Computed values

HSE06 on r²SCAN+rVV10 geometries predicts that Ru-substituted 2H-WSe2 (P63/mmc, 4.17% of W replaced, N_Ru = 6.7×10²⁰ cm⁻³) (bulk van der Waals crystal, ordered neutral dopants, lattice fixed at undoped-host r2SCAN+rVV10 values, mm2 (C2v) site, without spin-orbit coupling) (remark: not checked against measurements; another form is close in energy, and other methods may prefer it) has an avg. energy of the Ru d level in the CB (vs. VBM) of 1.97 eV, a lowest energy of the ruthenium d level in the conduction band, referenced to the top of the valence band of 1.94 eV, an upper edge of the Ru d level in the conduction band relative to the VBM of 2.02 eV, an occupied fraction of the conduction-band ruthenium d level of 0.0 % and a proportion of the ruthenium d level in the conduction band residing on ruthenium of 32 %.